{"formula": "hydroxylated α-cristobalite SiO2(101) (single silanols, 4.9 OH/nm²)", "case": "reaction O-SiH2(NEt2)* + NH2 → O-SiH(NEt2)* + NH3 (hydrogen abstraction by a radical; following O-H* + SiH2(NEt2)2 → O-SiH2(NEt2)* + HNEt2; the grafted Si is bonded to one O of the surface), 1.63 nm² supercell", "xc": "transition-state theory on HSE06-D3(BJ)//r2SCAN+rVV10", "remark": "not checked against measurements; depends by tenths of an eV on whether the radical is hydrogen-bonded; depends on whether the radical takes a hydrogen bond", "log10 of the rate constant of crossing the barrier in s⁻¹ (from the adsorbed state, 400 °C)": 11.4}
{"formula": "HCl on O-terminated TiN(111), with a full O layer occupying the next N layer's sites", "case": "coverage 1.08 × 10¹⁴ cm⁻², molecular state", "xc": "rev-vdW-DF2", "remark": "not checked against measurements; an idealized termination", "adsorption energy (negative if bound) [eV]": -0.17}
{"formula": "As DB [one Al, one Ga, one In back-bonded] near the Al2O3/As-terminated In0.5Ga0.5As(001) interface", "case": "1.0 Å into the In0.5Ga0.5As from interface 2, the lower As-terminated (001) face of In0.5Ga0.5As against Al2O3, total charge +1, reaction: As-H → bare As + H in a nearby bond", "xc": "HISS + transition-state theory with a kT/h prefactor", "remark": "one path at one site in one model; the bonds that change differ from those named; an end point may not be fully relaxed; more than one step, with one saddle converged; the products have a lower arrangement; not checked against measurements", "log10 of the zero-point-corrected reverse rate per second (at 125 °C)": 4.1, "log10 of the zero-point-corrected reverse rate per second (at 400 °C)": 7.9}
{"formula": "bare Ru(0001)", "case": "reaction [C2H3O2]* + AlMe3 → Me* + [C2H3O2]AlMe2* (AlMe3 = trimethylaluminium) at a full inhibitor layer of acetic acid (bound by AcOH → C2H3O2* + ½ H2; 7.6 per nm²), less one molecule per cell,, 1.57 nm² cell", "xc": "rev-vdW-DF2//r2SCAN+rVV10", "remark": "not checked against measurements", "reaction energy (from the separated reactants to the adsorbed products) [eV]": -1.47}
{"formula": "61-degree asymmetric grain boundary joining (2 4 -3) and (-1 -5 3) planes in TiSi2 with the C54 structure", "case": "axis convention a < b < c", "xc": "RPBE", "remark": "not checked against measurements", "grain boundary energy [J/m²]": 1.31}
{"formula": "gaseous AlCpH⁺", "case": "singlet, cation of: (cyclopentadienyl)hydridoaluminium", "xc": "ωB97X-D3(BJ)", "Al-C distance (center to ligand) [Å]": 2.119, "Al-H distance (center to ligand) [Å]": 1.542, "Cp-Al-H angle [degrees]": 180}
{"formula": "an antiparallel bilayer of SnS2 sliding from AbC AcB to AbC BaC stacking", "case": "under a vertical pressure of 8 GPa, sites lettered from the bottom, anions in capitals", "xc": "DFT-LDA", "remark": "the same calculation in r2SCAN+rVV10 missed its lab check", "width of a shear domain wall (Frenkel-Kontorova model) [nm]": 1.54}
{"formula": "amorphous TiO2 with 4.1 OH/nm²", "case": "MoO2Cl2 adsorbed, 1.46 nm² supercell", "xc": "transition-state theory on rev-vdW-DF2//r2SCAN+rVV10", "remark": "not checked against measurements; one patch of a glass that a learned potential made", "Arrhenius activation energy of molecular desorption (250 °C) [eV]": 0.95, "log10 of the rate constant of molecular desorption in s⁻¹ (150 °C)": 7.1, "log10 of the rate constant of molecular desorption in s⁻¹ (250 °C)": 9.3, "log10 of the rate constant of molecular desorption in s⁻¹ (350 °C)": 10.8, "log10 of the rate constant of molecular desorption in s⁻¹ (450 °C)": 11.8}
{"formula": "Al(CH3)2ClF* ⟶ Al(CH3)2F* + Cl* at the Al-terminated (110) facet of γ-phase TiAl", "xc": "r2SCAN+rVV10//rev-vdW-DF2", "remark": "the same calculation in rev-vdW-DF2 missed its lab check; the slab's lower magnetic state isn't used", "activation barrier from the adsorbed reactant [eV]": 0.52}
{"formula": "Hf(NMe2)4 adsorbed on hydroxylated β-Ga2O3(010), with 5.8 terminal OH and 5.8 bridging OH per nm²", "case": "coverage 0.73 per nm², reacted: HfC8H26N4 (with H2 from the surface, on O)", "xc": "ωB97M-V//r2SCAN+rVV10", "remark": "not checked against measurements; other products may be lower", "reactive adsorption energy from the gas (negative if exothermic) [eV]": -3.45}
{"formula": "gaseous CFBrI2", "case": "name: bromofluorodiiodomethane", "xc": "ωB97M-V without VV10//ωB97X-D3(BJ)", "remark": "not checked against measurements", "mean static electronic polarizability [Å³]": 15.4}
{"formula": "the gas-phase ion-pair formation e⁻ + MoCl2(OH) → MoCl2⁺ + OH⁻ + e⁻", "xc": "ωB97M-V//ωB97X-D3(BJ)", "remark": "not checked against measurements", "thermochemical threshold energy at 0 K [eV]": 11.24}
{"formula": "Au substituting for Si at the Σ5 (210)[001] symmetric tilt grain boundary in diamond-cubic Si", "case": "charge 0, one solute atom per 0.99 nm²", "xc": "DD-PBE0", "remark": "not checked against measurements", "segregation energy from a substitutional site in bulk Si (negative if bound) (most stable site) [eV]": -0.77}
{"formula": "a-In–Ga–Zn–O with cation ratio In:Ga:Zn = 5:1:3", "case": "In atom (bonded to 5 O; to 6 O without the defect; 2.89 Å from the defect) at interstitial H (charge -1; as H on metal; nearest metals Zn at 1.7 Å, In at 1.9 Å, In at 2.9 Å, Zn at 3.1 Å and In at 3.5 Å)", "xc": "HSE06 on r2SCAN geometries", "remark": "such values missed their lab check, which had only other elements; a learned potential made the glass; usually not the lowest form at this charge; includes a lasting rearrangement of the glass", "quadrupole coupling C_Q of ¹¹⁵In [MHz]": 322}
{"formula": "the gas-phase ion-pair formation e⁻ + FNO2 → FNO⁺ (as loosely held pieces) + O⁻ + e⁻", "xc": "B2GP-PLYP-D3(BJ)//ωB97X-D3(BJ)", "remark": "not checked against measurements", "thermochemical threshold energy at 0 K [eV]": 13.18}
{"formula": "a-In–Ga–Zn–O with cation ratio In:Ga:Zn = 2:1:2", "case": "In atom (with a share of the trapped electrons; neighbours O at 2.14, 2.28 and 2.50 Å; nearest metal Zn at 2.94 Å; 2.51 Å from the defect) at an O vacancy holding one H (charge -1; as H on metal; the missing O was bonded to 1 In, 1 Ga and 1 Zn; nearest metals Ga at 1.8 Å, Zn at 2.0 Å, In at 2.5 Å, Zn at 3.0 Å and Zn at 3.3 Å)", "xc": "r2SCAN meta-GGA", "remark": "not checked against measurements; a learned potential made the glass; it may ionize in a larger cell; metals trap two of the electrons, and in HSE06 such forms are almost never as stable as charge +1; includes a lasting rearrangement of the glass; without the cell's charged background, about 0.2 eV higher per unit of positive charge; with the core hole its sign may differ", "initial-state In 1s binding-energy shift (relative to its element's mean in the defect-free film) [eV]": 0.20, "initial-state In 1s binding-energy shift (relative to the same atom without the defect) [eV]": 0.46}
{"formula": "addition channel of the gas-phase RuO4 + CH3OH reaction leading to RuO3(CH3O)(OH)", "xc": "CCSD(T)//ωB97X-D3(BJ)", "remark": "not checked against measurements; a species has a lower, rearranged form", "reaction enthalpy at 298 K [kJ/mol]": 84.8}
{"formula": "first transition state in the aqueous cleavage of the Al-N bond of [Al(OH)3-NH2]⁻ (a cluster model of AlN in an alkali) by HF2⁻", "case": "3 further explicit waters, etchant at 1 mol/L, a path on which the metal first binds the new group; at this point: Al-F forms", "xc": "ωB97M-V/SMD//B3LYP-D4", "remark": "continuum solvation is poor at so high a charge", "Al-N Wiberg bond order (bond to the leaving group)": 0.38, "intrinsic atomic orbital charge on the central Al [e]": 1.48, "intrinsic atomic orbital charge on the leaving N [e]": -0.81, "Al-F Wiberg bond order (forming bond)": 0.12}
{"formula": "an O vacancy with added H near the interface of amorphous SiO2 on amorphous InGaZnO4", "case": "1.3 Å into the amorphous InGaZnO4 from interface 1", "xc": "HISS", "remark": "one site in one model; shallow levels aren't counted; the passivant doesn't stay bonded at the defect; includes a wider rearrangement of the stack", "stable charge with the Fermi level at the VBM of amorphous InGaZnO4 [e]": 3, "stable charge with the Fermi level at the CBM of amorphous InGaZnO4 [e]": 1}
{"formula": "amorphous InGaZnO4", "case": "reaction Zn-O + H2O → Zn-OH + H-O of one molecule with one Zn-O bond, at the bond with the lowest transition state found", "xc": "r2SCAN+rVV10", "remark": "barely checked against measurements; a learned potential made the glass; probably about 0.2 eV too low, to judge by coupled cluster on molecules; the search is unsure in glasses with a metal; the molecule may have easier ways to react; the attacked bond doesn't fully break; includes the molecule's move from another atom, where it may react more easily", "activation barrier (from the molecule's lowest state beside the bond) [eV]": 0.29}
{"formula": "the reactant complex of the gas-phase oxidative addition Ir(acac)(CO) + H2 → IrH2(acac)(CO)", "case": "singlet; acac: acetylacetonate", "xc": "r2SCAN-D4//ωB97X-D3(BJ)", "remark": "not checked against measurements", "enthalpy at 298 K relative to the separated reactants [kJ/mol]": -1.2}
{"formula": "P42/nmc tetragonal Hf0.5Zr0.5O2, Lu on 6.25% of cation sites, compensating O vacancies on 1.56% of O sites", "case": "film constrained in plane to the (111) net of the polar phase, biaxially strained by -2%, own lowest-energy orientation, alloy modeled by one Hf15Zr15Lu2O63 SQS", "xc": "r2SCAN+rVV10", "remark": "the tetragonal cell is distorted, and is tetragonal only on average", "effective coordination number of O": 3.4, "mean bond length of O [Å]": 2.146}
{"formula": "one Mo atom on free-standing monolayer 1H-MoSe2 with a vacancy of one Mo and three of its Se neighbours (cut from the upper face)", "case": "where it lands from below", "xc": "r2SCAN+rVV10", "Bader charge of Mo [e]": 0.71, "Hirshfeld moment of Mo [μB]": 0.66, "net spin moment [μB]": 0, "shortest Mo-Se distance [Å]": 2.46, "shortest Mo-Mo distance [Å]": 2.97}
{"formula": "Al(111) (clean surface)", "case": "O atom (in MoO2; bonded to Mo, and to 2 Al of the surface; one of 2 alike) of the adsorbed product of the step MoO2Cl* → MoO2* + Cl* (earlier: MoO2Cl2 dissociates at its bond to Cl), θ = 0.91 nm⁻²", "xc": "r2SCAN on r2SCAN+rVV10 geometries", "remark": "the product may have lower forms", "Bader charge of O (ground state) [e]": -1.60, "Bader charge of O (with the core hole, counting its charge) [e]": -0.98, "adsorbate's gain of Bader electrons with the core hole (which overstates the charge transfer)": 0.69}
{"formula": "gaseous Mo(CO)5(PH3)", "case": "name: pentacarbonyl(phosphine)molybdenum", "xc": "binary-encounter-Bethe (BEB) theory on Hartree-Fock orbitals with an ωB97M-V threshold", "remark": "not checked against measurements; Hartree-Fock's electronic state may differ from DFT's", "peak total electron-impact ionization cross section [Å²]": 22.7, "electron energy at the peak of the ionization cross section [eV]": 84}
{"formula": "conversion of adsorbed TaBr5 and adsorbed SiI3 into adsorbed TaBr4 and adsorbed SiBrI3 on Si-terminated TaSi2(10-12)", "xc": "optB88-vdW//rev-vdW-DF2", "remark": "the same calculation in rev-vdW-DF2 missed its lab check; the barrier may be far too high, as the path may not begin at the reactant's lowest pose; only an estimate, as no saddle converged", "activation barrier from the separately adsorbed reactants [eV]": 1.05}
{"formula": "magnesium-doped ZrO2 in the polar Pca2_1 phase, Mg on 6.25% of cation sites with compensating V_O on 3.12% of O sites", "case": "unstressed, one Zr30Mg2O62 SQS, uniform polarization inversion, polar → tetragonal → reversed polar", "xc": "r2SCAN meta-GGA", "remark": "the same calculation in r2SCAN+rVV10 missed its lab check; real films switch at far lower fields", "intrinsic coercive field from the path's steepest slope (forward) [MV/cm]": 4.3, "intrinsic coercive field from the path's steepest slope (backward) [MV/cm]": 5.0}
{"formula": "α-Al2O3", "sg": "R-3c", "case": "vacancy of O, charge -1, spin 1/2, about C1 symmetry, nucleus: Al with 3 O at 1.92 to 2.03 Å, 2.68 Å from the atom with the most spin", "xc": "DD-PBE0 on HSE06 geometries", "remark": "this charge is never the stable one", "quadrupole coupling eQVzz/h of ²⁷Al [MHz]": 11.7, "net spin on the atom (in its Voronoi cell) [electrons]": 0.220}
{"formula": "a 4-layer stack of H-MoTe2 in AbA BcB AbA BcB stacking", "case": "sites lettered from the bottom, anions in capitals, doped by two symmetric gates, carriers at 300 K, atoms held fixed", "xc": "rev-vdW-DF2", "remark": "not checked against measurements", "share of the carriers on layer 1 from the bottom with 3×10¹³ holes per cm²": 0.23, "share of the carriers on layer 2 from the bottom with 3×10¹³ holes per cm²": 0.27, "share of the carriers on layer 3 from the bottom with 3×10¹³ holes per cm²": 0.16, "share of the carriers on layer 4 from the bottom with 3×10¹³ holes per cm²": 0.33, "share of the carriers on layer 1 from the bottom with 1×10¹³ holes per cm²": 0.15, "share of the carriers on layer 2 from the bottom with 1×10¹³ holes per cm²": 0.36}
{"formula": "AlN(0001) surface terminated by NH2 on three quarters of the top Al and by NH3 on the remaining quarter", "case": "reaction N-H* + Ru(EtCp)(dmpd) → N-Ru(dmpd)* + EtCpH (Ru(EtCp)(dmpd) = (2,4-dimethylpentadienyl)(ethylcyclopentadienyl)ruthenium), 1.00 nm² supercell", "xc": "HSE06-D3(BJ)//r2SCAN+rVV10", "remark": "not checked against measurements; the polar slab has an unscreened field", "reaction energy (from the separated reactants to the adsorbed products) [eV]": 2.57, "reaction energy (from the separated reactants to the separated products) [eV]": 3.79, "reaction energy (from the separated reactants to the separated products, with the surface annealed) [eV]": 0.51, "desorption energy of the gaseous product [eV]": 1.21}
{"formula": "LaF3(0001) surface", "case": "reaction La(C2H5)* + F* + C2H6(g) → La(C2H5)2* + HF(g) at a top La atom (originally bonded to 9 F), 1.33 nm² surface cell", "xc": "RPBE//r2SCAN+rVV10", "remark": "not checked against measurements; a state may be metastable", "reaction energy of the ligand's uptake [eV]": 3.41}
{"formula": "fluorinated (-111) facet of m-HfO2 carrying 18.3 F per square nanometre", "case": "reaction Hf* + 4 F* + 4 Hacac(g) → Hf vacancy + Hf(acac)4(g) + 4 HF(g) at a top Hf atom (originally bonded to already come out onto the surface, 6.3 Å from its site, and has 6 F), on a reconstructed surface, cell area 1.31 nm²", "xc": "RPBE//r2SCAN+rVV10", "remark": "r2SCAN+rVV10 missed its lab check on which materials etch; the surface has many rebuilt forms, and lower ones may exist; the surface is metastable, as it has a lower form", "overall reaction energy per atom removed [eV]": 2.93}